DFT results

scandium trialuminide in Pm-3m, substitutional In on the Sc site, rich limits set by the pure elements or spontaneous vacancies, ignoring other compounds by PBEsol on r²SCAN geometries (remark: not checked against measurements) → E_sol(In), Al-rich, μ_In = E_bulk(In) 1.57 eV, E_sol(In), Sc-rich, μ_In = E_bulk(In) 3.46 eV
OSG (SiCOH) with two methyl groups per three Si atoms (modeled as Si27C18O45H54), one triplet O2 molecule, at one cell's lowest site, centred 2.82 Å from the nearest atom of the undisturbed glass, closest contact O to H 2.61 Å by r²SCAN+rVV10 (remark: not checked against measurements; the glass is a bond-switching model; the search can miss sites where the gas takes an electron or reacts) → insertion energy (from the gas phase, negative when bound) -0.29 eV, ZPE correction to E_sol 0.02 eV
titanium trialuminide in I4/mmm, substitutional La on the Ti site by RPBE on r²SCAN geometries (remark: not checked against measurements) → dissolution energy of La with elemental bulk La and Ti as reference states 2.39 eV
fluorinated silica glass (SiOF) at 7 at.% F (simulated as Si36F8O68), one Xe atom, at one cell's lowest site, centred 2.98 Å from the nearest atom of the undisturbed glass, closest contact Xe to F 3.19 Å by r²SCAN on r²SCAN+rVV10 geometries (remark: not checked against measurements; the glass is a bond-switching model) → insertion energy (from the gas phase, negative when bound) 0.13 eV
Ti in P63/mmc, interstitial Co by optB86b-vdW on r²SCAN geometries (remark: not checked against measurements) → solution energy of Co relative to bulk Co 0.97 eV
amorphous Si4O5N2, one H2 molecule, at one cell's lowest site, centred 3.17 Å from the nearest atom of the undisturbed glass, closest contact H to O 2.89 Å by rev-vdW-DF2 on r²SCAN+rVV10 geometries (remark: not checked against measurements; a learned potential made the glass) → insertion energy (from the gas phase, negative when bound) -0.17 eV
TiTaN2 in I41/amd, substitutional Cu on the N site, an ordered alloy by PBEsol on r²SCAN geometries (remark: not checked against measurements) → Cu impurity formation energy, referenced to bulk Cu and N2 5.73 eV
low-density a-SiO2, one CH4 molecule, at one cell's lowest site, centred 3.45 Å from the nearest atom of the undisturbed glass, closest contact H to O 2.93 Å by PBE0-D3(BJ) on r²SCAN+rVV10 geometries (remark: not checked against measurements; the glass is a bond-switching model) → insertion energy (from the gas phase, negative when bound) -0.36 eV
tantalum nitride in P-6m2, substitutional Si on the Ta site by optB86b-vdW on r²SCAN geometries (remark: not checked against measurements) → dissolution energy of Si with elemental bulk Si and Ta as reference states 3.94 eV
an extra Au atom in amorphous W2N, relaxed from the largest voids, mean over sites by PBEsol on r²SCAN geometries (remark: not checked against measurements; a learned potential made the glass; the glass settled further at some sites) → solution energy referenced to bulk Au 0.13 eV
amorphous Si42C10O64 cell representing H-free SiOC with 9 at.% C, one triplet O2 molecule, at one cell's lowest site, centred 3.04 Å from the nearest atom of the undisturbed glass, closest contact O to O 3.07 Å by r²SCAN on r²SCAN+rVV10 geometries (remark: not checked against measurements; the glass is a bond-switching model; the search can miss sites where the gas takes an electron or reacts) → insertion energy (from the gas phase, negative when bound) -0.10 eV
an extra Be atom in amorphous Al2O3, charge +2, Fermi level at mid-gap, mean over cells' lowest sites by PBEsol on r²SCAN geometries (remark: not checked against measurements; a learned potential made the glass; the glass settled further in some cells) → solution energy referenced to bulk Be -1.99 eV, incorporation energy relative to an isolated Be atom -5.98 eV
Cu atom inserted into amorphous AlN, charge -1, Fermi level at mid-gap, mean over cells' lowest sites by PBEsol on r²SCAN geometries (remark: not checked against measurements; a learned potential made the glass) → solution energy referenced to bulk Cu 2.04 eV, incorporation energy relative to an isolated Cu atom -2.03 eV
Ti2AlN in P63/mmc, substitutional Ru on the N site by optB86b-vdW on r²SCAN geometries (remark: not checked against measurements) → Ru impurity formation energy, referenced to bulk Ru and N2 8.01 eV
ZrO2 (amorphous), one H2 molecule, at one cell's lowest site, centred 2.45 Å from the nearest atom of the undisturbed glass, closest contact H to O 2.38 Å by PBE0-D3(BJ) on r²SCAN+rVV10 geometries (remark: not checked against measurements; a learned potential made the glass; for the intact gas, which may also react with the glass) → insertion energy (from the gas phase, negative when bound) 0.02 eV
Ca atom inserted into amorphous Al2O3, charge +2, Fermi level at mid-gap, mean over cells' lowest sites by HSE06 on r²SCAN geometries (remark: not checked against measurements; a learned potential made the glass; the glass settled further in some cells) → incorporation energy relative to an isolated Ca atom -5.43 eV